Computed values

| crystal | symmetry | case | method | remark | result |
|---|---|---|---|---|---|
| MgO | - | Na-Na pair (Na$_{Mg}$–Na$_{Mg}$), charge -1, spin 1/2, about C2v symmetry, nucleus: O with 6 Mg at 2.11 to 2.19 Å, 2.64 Å from the atom with the most spin | r²SCAN on HSE06 geometries | HSE06, which gave the structure, may spread the hole too far; in a test radical the isotropic part was over 25% off the all-electron value | isotropic ¹⁷O hyperfine coupling a -26.8 MHz; axial ¹⁷O hyperfine coupling b (A∥ = a + 2b) -28.5 MHz |
| low-density amorphous InGaZnO$_4$ (5.24 g/cm³) | - | O atom (neighbours Ga at 1.84 Å (which has 4 O), Zn at 1.94 Å (4 O), In at 2.05 Å (3 O); 3.66 Å from the defect) at an O vacancy holding one H (charge 0; as H on metal; the missing O was bonded to 2 In and 2 Zn; nearest metals Zn at 1.8 Å, Zn at 2.0 Å, Ga at 3.3 Å, In at 3.3 Å and In at 3.4 Å) | r2SCAN | a learned potential made the glass; it may ionize in a larger cell; this form is never the stable one in HSE06 | net s spin on the atom (in its PAW sphere) 0.009 electrons; net p spin on the atom (in its PAW sphere) 0.081 electrons |
| perovskite BaZrO$_3$ with 1 Al and 1 Nb both substituting for Zr per 8 formula units | - | lowest arrangement found, stress-free, space group Pm-3m, pseudocubic axes a ≤ b ≤ c | PBEsol | the same calculation in PBEsol on the r2SCAN+rVV10 structure missed its lab check; its symmetry isn't settled | optical permittivity along a 5.00; optical permittivity along b 5.00; optical permittivity along c 5.00 |
| gaseous Co(vtms)(CO)(NO) | - | name: carbonyl(nitrosyl)(vinyltrimethylsilane)cobalt | G0W0@ωB97X-D3(BJ)//ωB97X-D3(BJ) | not checked against measurements; spin-contaminated | binding energy of occupied level 19 (counted from the highest, with levels of like energy grouped) 14.7 eV; binding energy of occupied level 20 (counted from the highest, with levels of like energy grouped) 15.0 eV; binding energy of occupied level 21 (counted from the highest, with levels of like energy grouped) 15.3 eV; binding energy of occupied level 22 (counted from the highest, with levels of like energy grouped) 15.4 eV; binding energy of occupied level 23 (counted from the highest, with levels of like energy grouped) 15.4 eV; binding energy of occupied level 24 (counted from the highest, with levels of like energy grouped) 15.5 eV |
| grain boundary diffusion of Mn along the Σ5 (310)[001] symmetric tilt grain boundary in fcc Rh | - | - | RPBE | the same calculation in r2SCAN missed its lab check | activation energy including any defect formation (along [001]) 1.17 eV; activation energy including any defect formation (along [1-30]) 1.25 eV; activation energy in the easiest direction minus the bulk's -2.16 eV; activation energy in the easiest direction minus the bulk's, plus the segregation energy -2.21 eV |
| short-circuited MoSi$_2$/o-HfO$_2$/MoSi$_2$ heterostructure (polar Pca2_1 phase, Si-terminated electrodes, all layers (001)-oriented) | - | 8 cation planes thick, tetragonal MoSi2 strained to fit the film, abrupt single-domain model, polarization counted from cubic fluorite | RPBE on r²SCAN+rVV10 geometries | not checked against measurements | out-of-plane electric field in the film (negative if it opposes the polarization) 5.3 MV/cm |
| hydroxylated monoclinic HfO2(001), with 7.6 bridging OH per nm² | - | band of the O-H stretch of OH bonded to two Hf (the lower in wavenumber of 2 such; one mode per cell) at the reacting site after the step O-H* + O-MoO2Cl* → (O)2MoO2* + HCl (earlier: MoO2Cl2 binds at O-H and loses Cl as HCl), 1.1 nm² cell | r²SCAN+rVV10 | such values missed their lab check in r2SCAN+rVV10; the product may have lower forms | harmonic wavenumber 3808 cm-1; anharmonic wavenumber (Morse estimate) 3621 cm-1; harmonic wavenumber with D in place of H 2771 cm-1 |
| AbC AcB-stacked antiparallel bilayer PbBr$_2$ of CdI$_2$ type | - | stacking notation starts at the bottom, capitals mark anions | r²SCAN+rVV10 | not checked against measurements | electrostatic potential step (vacuum above minus below) -34.7 mV; mean electrostatic potential at the upper layer's atoms minus the lower's -36.0 mV; electron transfer from the lower layer to the upper 0.73 ×10¹² cm⁻² |
| cation–anion codoped Pca2₁ ZrO$_2$ (Sc on 6.25% of cation sites, H on 3.12% of anion sites) | - | 0 GPa, Zr$_{30}$Sc$_2$O$_{62}$H$_2$ quasirandom supercell, single configuration | r²SCAN+rVV10 | - | mean Bader charge of Sc 2.11 e; mean Bader charge of Zr 2.68 e; mean Bader charge of O -1.35 e; mean Bader charge of H -0.65 e |
| RhSi | P2$_1$3, cubic | B20 structure, relaxed shear on (001) along [010] | PBEsol | the same calculation in r2SCAN missed its lab check | ideal shear strength (first peak of the true stress) 11.1 GPa |
| 4-atom cobalt nucleus on the clean RuAl(110) surface | - | lowest total energy among the structures sampled, no cluster-surface reaction | r²SCAN+rVV10 | this method missed its lab check; a larger cell may hold a lower, longer shape; the program warned about an electronic state; the slab's magnetism may be an artefact | binding energy per atom against isolated adatoms (positive if bound) 0.27 eV; energy to detach one atom as an isolated adatom 0.63 eV; binding energy per atom against free atoms (positive if bound) 4.27 eV; energy to split into adsorbed clusters of 2 and 2 atoms 1.17 eV |
| reaction Si2Cl6* → SiCl2SiCl3* + Cl* on Si-terminated IrSi(011) (axes b < a < c) precovered with 7.6 Cl per nm² | - | in-plane cell area 1.57 nm² | harmonic transition-state theory on rev-vdW-DF2 | this method missed its lab check on clean surfaces' barriers; the layer rearranges into a higher form than its reference, and a lower one may exist; may be too fast, as any rise to the separated fragments isn't counted | log10 of the forward rate constant in s⁻¹ (200 °C) -14.2; log10 of the forward rate constant in s⁻¹ (300 °C) -9.7; log10 of the forward rate constant in s⁻¹ (400 °C) -6.5; log10 of the reaction probability per collision from the gas (300 °C, if the layer doesn't block it) -23.3 |